When Eu3Mg2P2Br4 (P-3m1) is calculated with r2SCAN+rVV10, the density is 4.62 g/cc, the energy relative to competing phases is 42 meV atom⁻¹ and the E_coh is 3.92 eV per atom. We ran GGA-PBE on C15 TaCr2 and found that its net spin moment is 0.00 μ_B/atom. When Li13Cr5O18 (C2) is calculated with r2SCAN+U+rVV10, the largest local moment is 1.68 μ_B, the saturation magnetization is 0.00 T and the energy change from FM to the most stable non-FM ordering is -6 meV per magnetic atom. We ran r2SCAN linear response, Monte Carlo on LiFeS2 (I-42d) and found that its T_N (linear response) is 985 K. We ran r²SCAN on NbV2O6 (P42/mnm) and found that its calculated band gap is 0.00 eV. When (PCl3)(P4O10) (R3) is calculated with r2SCAN+D4, the volume per atom is 18.7 Å³/atom. When MgMn2Pt4Sn (Cmmm) is calculated with GGA-PBE, the density is 13.47 g/cc, the energy relative to competing phases is 74 meV atom⁻¹, the E_coh is 4.84 eV per atom and the DOS at the Fermi level is 0.28 per eV per atom. When rock-salt ScS (Fm-3m) is calculated with r2SCAN+rVV10, the density is 3.65 g/cc, the E_coh is 5.80 eV per atom and the DOS at the Fermi level is 0.503 per eV per atom. Experiment gives it a density of 3.66 g/cm³ (x-ray). When Hg3Te2Br2 (I213) is calculated with HSE06+D3, the formation enthalpy is -0.41 eV per atom. We ran GGA-PBE on BaC2 (Pa-3) and found that its volume per atom is 23.4 Å³/atom. We ran r2SCAN+U on Ca3Fe2Ge3O12 (Ia-3d) and found that its shear modulus is 76 GPa and its Young's modulus (Y) is 194 GPa. When TaIr3Ge4 (Pm) (nonmagnetic calculation) is calculated with r²SCAN, the volume per atom is 16.1 Å³/atom.